Crystal & Case & Theory & Remark & Surface energy (mean of both faces, relative to the crystal and free NH3 at 0 K) [J/m²] & Relative energy ΔE taking the bulk m-phase (P21/c) and isolated NH3 at 0 K as zero [meV per cation] & Average adsorption energy E_ads per NH3 molecule, referenced to the clean slab (negative if favourable) [eV] \\
\hline
a free-standing (110) film of 6 cation layers cut from tetragonal (P42/nmc) Hf0.5Zr0.5O2 & indexed on a 3.6 × 3.6 × 5.2 Å cell, Hf and Zr in alternate planes, with 2 NH3 taken up on each face per 26 Å² cell & one-shot HSE06 on r2SCAN+rVV10 orbitals and geometries & not checked against measurements; it may have no barrier to the lower form; only metastable & 1.04 & 409.3 & -0.633 \\